Simulation summary

compound, symmetry, case, method, remark, result
Ti3Rh4Au, R-3m, "(10-10) surface, 5.0 Å film", GGA-PBEsol, -, workfunction 4.2 eV
Ga2SSi, I-42d, -, r²SCAN, -, formation energy from the elements -0.3 eV atom⁻¹
Rh3ScSi7, R-3c, "In_Si (9-fold site), 1 of 28 replaced", GGA-PBEsol, -, electronic DOS in a window of about ±0.4 eV centered on the Fermi energy 0.138 states/eV per atom
Ba4Co3Ga8Ni, Cm, -, GGA-PBEsol, -, electronic DOS in a window of about ±0.4 eV centered on the Fermi energy 0.716 states/eV per atom; ΔE_mix vs. Cmcm BaNiGa2 and Cmcm BaCoGa2 0.114 meV per atom
AuCa2Ge2, C2/m, "Ta_Ca (11-fold site), 1 of 12 replaced", LDA, doubtful: it includes the strain energy of another functional's geometry, substitution energy E_sub 3.1 eV
Sr5Cu2O8, I4/mmm, "neutral Cu interstitial, 45-atom cell", r2SCAN+D3(BJ)-ATM, -, total spin magnetic moment of the cell 1 μ_B; maximum local spin moment 0.482 μ_B
In2Al4N3P3, P1, "Zn substituting for In (site 1 of 2), 1 in 4", r2SCAN+SOC, -, electronic DOS in a window of about ±0.4 eV centered on the Fermi energy 0.109 states/eV per atom
Al4BaS7, Pmn2_1, "P_S (site 3 of 4), 1 of 14 replaced", HSE, -, length of lattice vector a 14.90 Å; unit-cell edge length b 6.282 Å; cell length c 5.957 Å; ⟨d⟩ from the doped site to its 2 NNs 2.317 Å; ΔV/V (per-atom volumes) 0.425 %